Q: What does QSGW give for NH₄RbCd₂F₆ [Pmn2₁]?
A: The theoretical Eg is 9.12 eV.

Q: What does r2SCAN give for CaSn₃F₁₂ [P1]?
A: The theoretical Eg is 3.85 eV.